1. TaNbWC3 in Imm2: PBEsol lattice constant a 3.114 Å, lattice constant b 4.409 Å, lattice constant c 9.371 Å, density 12.74 g/cm³, mean distance to the nearest neighbour 2.195 Å
2. As, 2D sheet, +1% uniaxial strain in its plane, at right angles to a shortest lattice vector: PBEsol lattice constant a 3.714 Å, lattice constant b 4.409 Å, mean distance to the nearest neighbour 2.455 Å, height between the outermost atoms 2.398 Å, shortest distance from As to its first shell of neighbours 2.455 Å, longest distance from As to its first shell of neighbours 2.504 Å
3. ordered Mg0.25Cd0.25Zn0.5O in Amm2, -1.2% biaxial strain in the (001) plane: PBE lattice constant a 3.314 Å, lattice constant b 7.898 Å, lattice constant c 8.467 Å, density 4.967 g/cm³, mean distance to the nearest neighbour 2.006 Å, shortest distance from O to its first shell of neighbours 1.982 Å
4. NaLaTi2O6 in I-42m, -1.2% biaxial strain in the (001) plane: PBEsol lattice constant a 5.340 Å, lattice constant c 7.865 Å, density 5.236 g/cm³, mean distance to the nearest neighbour 2.044 Å, shortest distance from La to its first shell of neighbours 2.450 Å, longest distance from La to its first shell of neighbours 2.670 Å